LiB6C in Amm2 by WC (remark: doubtful: it includes the strain energy of another functional's geometry) -> formation energy -0.26 eV per atom